Nb7Si (I4/mmm) by LAK => enthalpy of formation -0.08 eV atom⁻¹
carbon dioxide-III (Cmce, orthorhombic), +2.4% uniaxial deformation along [100], cell otherwise fixed by HSE06+D3 => theoretical smallest valence-to-conduction band gap at the same k-point 8.705 eV, hole effective mass (harmonic mean over directions) 3.211 m₀
Ag6PNbS8 (P-4m2) by DFT (r2SCAN) => hole effective mass (harmonic mean over directions) 0.872 m₀
PbInRh₄La₄ (C2/m, monoclinic) by DFT-PBEsol => enthalpy of formation -0.66 eV atom⁻¹
HfCrF₆ (I4/mmm, tetragonal), AFM, alternating (110) planes by DFT-PBEsol => net spin moment 0.00 μB/atom
Pb2STe (R-3m) by DFT (r2SCAN) => bulk modulus 49 GPa
Ca2Al2S2Se3 (P-3m1) by HSE06+D3(BJ) (remark: doubtful: it includes the strain energy of another functional's geometry) => enthalpy of formation -1.64 eV atom⁻¹
Bi₂Ge₂S₇ (C2/m, monoclinic) by DFT (r2SCAN) => strong optical absorption onset E_onset at 10 μm⁻¹ 1.605 eV, reflectance at 589 nm 34.20 %, n at 589 nm 3.634, extinction coefficient k at 589 nm 0.786, n at 193 nm 1.663, extinction coefficient k at 193 nm 1.524